Calculated properties

According to r2SCAN, Be2(BO3)I in R-3c, #167 has a computed Eg^dir of 4.42 eV and a computed E_gap with SO coupling of 4.08 eV.